Calculated properties

compound & symmetry & method & colour CIELAB (L*) & colour CIELAB (a*) & colour CIELAB (b*) & colour CIELAB (C*) \\
\hline
tetragonal CaPd2In7 & I4/mmm & r2SCAN meta-GGA & 88 & -3 & 2 & 4 \\
monoclinic Ti4RhIr & C2/m & r2SCAN meta-GGA & 82 & -3 & 5 & 6 \\
orthorhombic WCoP & Pnma & r2SCAN meta-GGA & 78 & -1 & 5 & 5 \\
tetragonal SrCu4AsP2 & P4/mmm & r2SCAN meta-GGA & 66 & 0.00 & -8 & 8 \\
orthorhombic Mg3Rh2Ag2 & Cmmm & r2SCAN meta-GGA & 83 & 0.00 & 7 & 7 \\
tetragonal Sr2Cu4ZnSi3 & P-4m2 & r2SCAN meta-GGA & 80 & 0.00 & 9 & 9 \\
tetragonal Ba2Pt3AuSn4 & P-4m2 & r2SCAN meta-GGA & 83 & -1 & 14 & 15 \\
monoclinic La3Cu2Ag2 & C2/m & r2SCAN meta-GGA & 79 & 5 & 11 & 12 \\